DFT results

| Compound | Symmetry | Case | Theory | Remark | Result |
|---|---|---|---|---|---|
| 3C-SiC | F-43m | B on C's site next to N on C's site, in its lowest form at each charge | HSE | not checked against measurements | (+1/0) charge transition level above the VBM at -1.5% hydrostatic volume change 0.302 eV; (+1/0) charge transition level above the VBM at +1.5% hydrostatic volume change 0.289 eV; (+1/0) transition level above the valence band maximum under -2% biaxial (001) in-plane strain, for the lowest-energy orientation 0.327 eV; (+1/0) transition level above the valence band maximum under +2% biaxial (001) in-plane strain, for the lowest-energy orientation 0.210 eV; Fermi level above EV at which the stable charge state changes between +1 and 0, for the lowest-energy defect orientation at -1% strain under uniaxial stress along [110] 0.299 eV; Fermi level above EV at which the stable charge state changes between +1 and 0, for the lowest-energy defect orientation at +1% strain under uniaxial stress along [110] 0.272 eV |
| model SiOCH: methylated a-SiO2, 2.8 Si-CH3 nm⁻², 1.4 OH nm⁻² | - | (dimethylamino)dimethyl(3,3,3-trifluoropropyl)silane adsorbed, surface cell area 1.45 nm², p = 10 Pa | transition-state theory on optB88-vdW//r2SCAN+rVV10 | not checked against measurements; one patch of a glass that a learned potential made; the slab may have a lower form | log10 of the equilibrium fractional coverage by the intact molecule at 250 °C, ignoring reactions -4.4 |
| the reaction SiHCH2CHCH2* → CH2CHCH2* + SiH* on Si-terminated CoSi2(111) | - | - | harmonic transition-state theory on r2SCAN+rVV10//rev-vdW-DF2 | the same calculation in rev-vdW-DF2 missed its lab check on barriers | log10 kf(200 °C) in s⁻¹ 4.5; log10 kf(300 °C) in s⁻¹ 6.2; log10 kf(400 °C) in s⁻¹ 7.4; log10 of the reverse reaction rate per site in s⁻¹ at unit coverages and 300 °C 3.3 |
| amorphous InGaZnO4 generated with a cooling rate of 270 K/ps | - | O atom (bonded to 1 In and 2 Ga; to 1 In, 2 Ga and 1 Zn without the defect; 3.03 Å from the defect) at an O vacancy (charge 0; the missing O was bonded to 2 In and 1 Ga; nearest metals Ga at 1.6 Å, In at 1.7 Å, In at 2.5 Å, In at 3.5 Å and In at 3.5 Å) | r²SCAN | not checked against measurements; a learned potential made the glass; with the core hole its sign may differ | O 1s binding energy shift in the initial-state approximation, relative to the O mean in the pristine film -0.04 eV; O 1s binding energy shift without final-state effects, relative to the same atom in the absence of the defect -0.18 eV |
| cleavage of the Si–H bond in the silicon cluster model SiH(SiH3)2–H by HF in aqueous solution | - | 1 M etchant, 3 more waters treated explicitly, associative channel | LC-ωPBE-D3(BJ)/SMD//B3LYP-D4 | this method missed its lab check; the change with temperature is unreliable | log10(k_Eyring/s⁻¹) per bond at 80 °C with 1 mol/L etchant -1.6 |
| TiN(100) (clean surface) | - | reaction [CHO2]* + MoO2Cl2 → Cl* + [CHO2]MoO2Cl* at a full inhibitor layer of HCOOH (bound by HCOOH → CHO2* + ½ H2; 5.6 per nm²), surface cell area 1.78 nm², p = 10 Pa | transition-state theory on rev-vdW-DF2//r2SCAN+rVV10 | not checked against measurements; from a constrained structure, not a true saddle; in the adsorbed product the ligand only bridges to the surface; the constraint may raise the top; with estimated vibrations | log10 of the back-reaction rate constant in s⁻¹ at 400 °C 8.3 |
| C2* decomposition to 2 C* over molybdenum (111) | - | - | optB88-vdW//rev-vdW-DF2 | not checked against measurements | reaction energy with each species adsorbed separately 0.76 eV |
| Σ9 (111)/(-1-15)[1-10] asymmetric tilt grain boundary in bcc Nb | - | - | r²SCAN | this method missed its lab check | grain-boundary energy γGB 1.306 J/m2; excess volume per unit area 0.18 angstrom |
| a-In–Ga–Zn–O with cation ratio In:Ga:Zn = 4:1:1 | - | O atom (neighbours In at 2.03 Å (which has 5 O), In at 2.09 Å (5 O), In at 2.19 Å (6 O); 2.68 Å from the defect) at an O vacancy (charge +2; the missing O was bonded to 3 In and 1 Ga; nearest metals Ga at 2.1 Å, In at 2.5 Å, In at 2.5 Å, In at 2.6 Å and Zn at 2.8 Å), broadened by 1 eV, energy scale aligned to the experimental peak of ZnO | LAK with a full core hole on r2SCAN geometries | such values missed their lab check; a learned potential made the glass | O K-edge XANES onset energy at σ = 0.25 Mb 530.61 eV; centroid energy of the O K-edge absorption spectrum between 528 and 548 eV 538.09 eV; photon energy of the 1st of 4 absorption maxima at the oxygen K edge 531.6 eV; O K-edge absorption peak energy (2nd of 4 peaks) 534.9 eV; O K-edge absorption peak energy (3rd of 4 peaks) 536.8 eV; oxygen K-edge absorption peak energy (4th of 4 peaks) 538.6 eV |
| Ga2O3 with an amorphous structure | - | O atom (bonded to 3 Ga; 3.97 Å from the defect) at an O vacancy holding two H (charge 0; as two H on metals; the missing O was bonded to 3 Ga; nearest metals Ga at 1.7 Å, Ga at 1.9 Å, Ga at 2.1 Å, Ga at 2.9 Å and Ga at 3.2 Å) | r²SCAN | not checked against measurements; a learned potential made the glass; with the core hole its sign may differ | O 1s binding energy shift in the initial-state approximation, relative to the O mean in the pristine film -0.23 eV; O 1s binding energy shift without final-state effects, relative to the same atom in the absence of the defect -0.04 eV |
| gas-phase dissociative electron attachment e⁻ + Hf(MeCp)2Me → Hf(MeCp)2 + CH3⁻ | - | - | r2SCAN-D4//ωB97X-D3(BJ) | not checked against measurements; a ground state's spin is unsure | thermochemical threshold Eth(0 K) 3.19 eV |
| a-In–Ga–Zn–O with cation ratio In:Ga:Zn = 3:1:1 | - | In atom (neighbours O at 2.03, 2.04, 2.08 and 2.12 Å; nearest metal In at 3.22 Å; 2.35 Å from the defect) at an O vacancy (charge +2; the missing O was bonded to 4 In; nearest metals In at 2.4 Å, Ga at 2.4 Å, In at 2.6 Å, In at 2.7 Å and In at 2.7 Å) | r²SCAN | such values missed their lab check, which had only other elements; a learned potential made the glass; the structure isn't a minimum in HSE06; the sign means little, as η is near 1 | ¹¹⁵In quadrupolar coupling constant C_Q 269 MHz; quadrupolar asymmetry 0.97 |
| diamond cubic Si | Fd-3m | interstitial H next to interstitial H, charge 0, nearly D2d symmetry, atom: one of the defect's two H, with 1 H as neighbours | r²SCAN | - | largest wavenumber from the one-atom partial Hessian (rest of the lattice frozen) 2717 1/cm; second-highest vibrational wavenumber from the single-atom partial Hessian (all other atoms frozen) 591 1/cm; lowest vibrational wavenumber from the single-atom partial Hessian (all other atoms frozen) 472 1/cm |
| [Cr(C6H5O7)(H2O)3] species in an aqueous medium | - | octahedral, quartet, ligand bound by 1 alcohol O and 2 carboxyl O, protonated at carboxyl O; ligand, in any protonation state: citrate | B3LYP-D4/C-PCM with 12 explicit outer waters | - | mean bond length from Cr to the ligand's alcohol O 1.931 Å; mean chromium–carboxyl oxygen bond length 1.964 angstrom; mean Cr–O(aqua) distance 2.024 angstrom; number of hydrogen bonds donated to outer-sphere water molecules 6; count of accepted hydrogen bonds from outer-sphere water 5 |
| gaseous B(SiH3)2 | - | name: bis(silyl)boron | ωB97M-V//ωB97X-D3(BJ) | - | ΔE for cation relaxation from the neutral equilibrium structure -0.30 eV; anion energy change on optimisation from the neutral molecule's geometry -0.34 eV |
| bare (111)-oriented iridium surface | - | C atom (in C2H6In; bonded to 3 H and In; one of 2 alike) of the adsorbed product of the step InMe3 → InMe2* + Me*, 0.98 nm⁻² coverage | r2SCAN on r2SCAN+rVV10 geometries | the product may have lower forms | Bader effective charge of carbon in the ground state -0.42 e; Bader charge of C with the core hole (hole charge included) -1.21 e; core-hole-induced increase in the adsorbate's Bader electron count (overestimates CT) 0.55 |
| gas-phase reaction BiH2(OiPr) → BiH2 + OiPr | - | - | CCSD(T)//PBE0-D3(BJ) | not checked against measurements | enthalpy of bond dissociation at 298 K 240.4 kJ/mol |
| AlBr2Cl* → AlBrCl* + Br* on the Al-terminated Al3Ti(110) surface | - | - | harmonic transition-state theory on optB88-vdW//rev-vdW-DF2 | the same calculation in rev-vdW-DF2 missed its lab check on barriers | log10 kf(200 °C) in s⁻¹ 11.0; log10 kf(300 °C) in s⁻¹ 11.3; log10 kf(400 °C) in s⁻¹ 11.5; log10 of the reverse reaction rate per site in s⁻¹ at unit coverages and 300 °C 11.8; log10 of the reactive sticking probability at 300 °C 0.0 |
| gas-phase dissociation Br2 → Br + Br | - | parent molecule: bromine | B2GP-PLYP-D3(BJ)//ωB97X-D3(BJ) | not checked against measurements | bond dissociation energy (BDE) at 0 K 1.80 eV |
| MoO2* on Si-terminated Mo3Si(110) | - | - | r2SCAN+rVV10//rev-vdW-DF2 | the same calculation in rev-vdW-DF2 missed its lab check | binding energy to the surface (negative if bound) -5.94 eV; formation energy with Mo(s), H2O(g) and H2(g) as reference states -1.50 eV |
| Cu | Fm-3m | Y on Cu's site at the coherent twin boundary on (111) | r²SCAN | not checked against measurements | ΔE_seg (site adjacent to the fault plane, nearest position, negative = segregation favored) -0.035 eV |
| BaMg2Sn2 | P4/nmm, no. 129 | r²SCAN geometry | GGA-PBEsol | - | ⟨vF⟩ 8.18 ×10⁵ m/s |
| antipolar orthorhombic (Pbca) HfO2 with Gd on 6.25% of the cation sites, Ce on 3.12% of the cation sites and compensating vacancies on 1.56% of the O sites | - | stress-free, one quasi-random Hf29Gd2CeO63 cell | HSE06 on r2SCAN+rVV10 geometries | not checked against measurements | ΔE relative to the polar Pca2_1 phase -8.3 meV per formula unit |
| amorphous In-Ga-Zn oxide (In:Ga:Zn = 1:2:1) | - | O atom (bonded to 2 In, 1 Ga and 1 Zn at 1.81 to 2.34 Å), defect-free, quenched sample 2 | r²SCAN | such values missed their lab check; a learned potential made the glass | ¹⁷O C_Q -3.18 MHz; quadrupolar asymmetry 0.82 |
| InGaZnO4 (R3m) with Sn on 11.1% of the Ga sites (1.4×10²¹ cm⁻³) | - | crystal with Ga and Zn in separate layers, periodic array of neutral dopants, at the undoped r2SCAN lattice, no spin-orbit coupling | r²SCAN | the same calculation in HSE06 missed its lab check | calculated Eg(charged) − Eg(neutral) for the undoped host with as many extra electrons in jellium -0.002 eV; optical band gap widening (undoped host, same electron concentration, jellium background) 1.355 eV; m*e,opt of the undoped host at matched carrier density with jellium compensation 0.465 mₑ; unscreened plasma energy Ep of the undoped host with an equal conduction-electron density on a uniform positive background 2.01 eV |
| the gas-phase protolysis WCl5 + CH3OH → W(CH3O)Cl4 + HCl | - | - | CCSD(T)//ωB97X-D3(BJ) | the same calculation in ωB97M-V missed its lab check on transition metals' reaction enthalpies; strong spin-orbit coupling is left out | molar reaction enthalpy ΔrH at T = 298 K -50.5 kJ/mol |
| amorphous In-Zn-O with In:Zn = 1:1 | - | O atom (bonded to 3 In; to 3 In and 1 Zn without the defect; 2.42 Å from the defect) at an O vacancy (charge +2; the missing O was bonded to 4 In; nearest metals In at 2.1 Å, In at 2.3 Å, In at 2.3 Å, In at 2.6 Å and Zn at 3.0 Å) | LAK on r2SCAN geometries | such values missed their lab check; a learned potential made the glass | ¹⁷O C_Q 3.92 MHz |
| amorphous Si:H at 10 at.% H concentration (cell composition H12Si108) | - | one HCl molecule, solute at rest in its lowest-energy site in one amorphous cell, centred 2.38 Å from the nearest atom of the solute-free host, minimum solute–host separation r(H–Si) = 2.23 Å | r2SCAN+rVV10 | a learned potential made the glass; for the intact gas, which may also react with the glass | atoms-in-molecules (AIM) net molecular charge -0.15 e; internuclear distance of the molecule's bond 1.346 angstrom; largest shift in position of a host atom 0.21 angstrom; host strain energy 0.10 eV |
| Σ55 (9-52)[11-2] symmetric tilt grain boundary in fcc Al | - | - | r²SCAN | this method missed its lab check | grain-boundary energy γGB 0.653 J/m2; excess volume per unit area 0.38 angstrom |
| gas-phase dissociation P(OEt)2 → P(OEt) + OEt | - | - | PBE0-D3(BJ)//ωB97X-D3(BJ) | not checked against measurements; a structure keeps a stray imaginary mode | bond dissociation energy (BDE) at 0 K 3.40 eV |
| amorphous HfO2 with 6.7 OH per nm² | - | reaction [I]* + HfCp(NMe2)3 → NMe2* + [I]Hf(C5H5)(NMe2)2 (HfCp(NMe2)3 = (cyclopentadienyl)tris(dimethylamido)hafnium) at a full inhibitor layer of iodoethane (bound by EtI → C2H5* + I*; 1.7 per nm²), 1.19 nm² cell | HSE06-D3(BJ)//r2SCAN+rVV10 | not checked against measurements; from a constrained structure, not a true saddle; one patch of a glass that a learned potential made | apparent activation energy relative to the separated reactants 0.09 eV; activation energy Ea referenced to the adsorbed state 1.26 eV |
| gas-phase reaction MoOF4 + Si(NH2)4 → MoO(NHSi(NH2)3)F3 + HF | - | second reactant: a molecular model of an amino group; surface modeled: silicon nitride | r2SCAN-D4//ωB97X-D3(BJ) (ωB97X-V for some structures) | not checked against measurements; the new group bends back onto the metal, which a surface may not allow | molar reaction enthalpy ΔrH at T = 298 K -8.8 kJ/mol |